Computed values

crystal; space group; theory; lattice constant a [Å]; lattice constant c [Å]; density [g/cm³]; mean distance to the nearest neighbour [Å]
Ga₄As₃Sb; R3m, no. 160; DFT (r2SCAN); 4.093; 40.11; 5.354; 2.473